Computed values

When loss of one N(CH3)2 ligand from adsorbed Al(N(CH3)2)3 to give adsorbed Al(N(CH3)2)2 and adsorbed N(CH3)2 on Al/Ni-terminated NiAl(110) carrying 3.7 PF3 per nm² (slab cell with a surface area of 1.64 nm²) is calculated with rev-vdW-DF2, the aluminum-nitrogen distance in the activated complex (bond being broken) is 3.50 angstrom, the magnitude of the imaginary vibrational wavenumber at the saddle point, slab kept rigid is 26 cm-1, the transition-state net Bader charge of the adsorbate is -0.12 e and the ΔE_ZPE‡ for the forward reaction is -0.05 eV.

When the reaction Al(iPr-amd)Cl* → AlCl* + iPr-amd* on Al/Cu-terminated θ-CuAl2(101) (iPr-amd: N,N'-diisopropylacetamidinate) is calculated with rev-vdW-DF2, the aluminum-nitrogen distance in the activated complex (bond being broken) is 3.33 angstrom, the magnitude of the imaginary vibrational wavenumber at the saddle point, slab kept rigid is 21 cm-1, the transition-state net Bader charge of the adsorbate is -0.51 e and the ΔE_ZPE‡ for the forward reaction is -0.03 eV.